Calculated properties

GaInP2 (P3m1, trigonal), point defect Zn(In) (site 3 of 3), 1 in 9
functional: DFT (LDA)
calculated largest energy gap near the Fermi level: 0.254 eV
calculated occupied-unoccupied gap: 0.000 eV
expt.: undoped Ga0.5In0.5P (alloy, F-43m): band gap = 1.85 eV (direct)

Al3InSb4 (P-43m, cubic), point defect Sn(Sb), 1 in 16
functional: SCAN
calculated largest energy gap near the Fermi level: 0.851 eV
calculated occupied-unoccupied gap: 0.000 eV

Al2Ga2PSb3 (P-4m2, tetragonal), neutral point defect H(i), 32-atom cell
functional: DFT (PBEsol)
calculated largest energy gap near the Fermi level: 0.354 eV
calculated occupied-unoccupied gap: 0.000 eV

Cd8SSeTe6 (Pmm2), neutral Te vacancy (site 3 of 3), 32-atom cell
functional: HSE06@PBE
calculated largest energy gap near the Fermi level: 1.431 eV
calculated occupied-unoccupied gap: 1.431 eV

CaMn2O4 (Fddd, orthorhombic), point defect Ni(Mn), 1 in 8
functional: DFT (PBE)
calculated largest energy gap near the Fermi level: 0.498 eV
calculated occupied-unoccupied gap: 0.253 eV

S3SeSnTi (P3m1, trigonal), neutral point defect S(Se), 24-atom cell
functional: hybrid DFT (HSE06)
calculated largest energy gap near the Fermi level: 0.631 eV
calculated occupied-unoccupied gap: 0.631 eV

Cd5S2SeTe2 (Cm, monoclinic), neutral point defect Se(Te) (site 1 of 2), 30-atom cell
functional: PBEsol0
calculated largest energy gap near the Fermi level: 1.407 eV
calculated occupied-unoccupied gap: 1.407 eV

Al2InN3 (P63mc, hexagonal), point defect O(N) (next to 1 Al and 3 In), 1 in 18
functional: hybrid DFT (HSE06)
remark: doubtful: the moment doesn't fit the electron count, so bands are partly filled on this k-mesh
calculated largest energy gap near the Fermi level: 1.204 eV
calculated occupied-unoccupied gap: 0.000 eV
M_tot per cell: 0.778 μ_B
largest single-site spin moment (m_max): 0.086 μ_B

scotlandite (lead sulfite)
functional: DFT (r2SCAN)
calculated largest energy gap near the Fermi level: 3.744 eV
calculated occupied-unoccupied gap: 3.744 eV

O8Si3Sn (Cmmm, orthorhombic)
functional: DFT (PBEsol)
calculated largest energy gap near the Fermi level: 3.607 eV
calculated occupied-unoccupied gap: 3.607 eV

Al2CTe (R3m), neutral Al-on-Te antisite, 64-atom cell
functional: DFT (r2SCAN)
remark: doubtful: the moment doesn't fit the electron count, so bands are partly filled on this k-mesh
calculated largest energy gap near the Fermi level: 0.405 eV
calculated occupied-unoccupied gap: 0.000 eV

Ge2Si5 (Cm, monoclinic)
functional: DFT (PBEsol)
calculated largest energy gap near the Fermi level: 0.453 eV
calculated occupied-unoccupied gap: 0.453 eV